Simulation summary

When Al<sub>5</sub>Sb<sub>3</sub>Te<sub>3</sub> (space group Pmm2, orthorhombic) (T/K = 600) is calculated with r2SCAN+rVV10, the median mean free path Λ of thermal energy carriers is 22 nm, the median velocity of the phonons responsible for heat conduction is 1.7 km/s and the median relaxation time τ of the heat carriers is 13 ps.
We ran DFT-r2SCAN on Ti<sub>4</sub>C<sub>3</sub>N (space group R-3m, rhombohedral) and found that its energy below which phonons contribute half of the electrical resistivity at 77 K is 26 meV.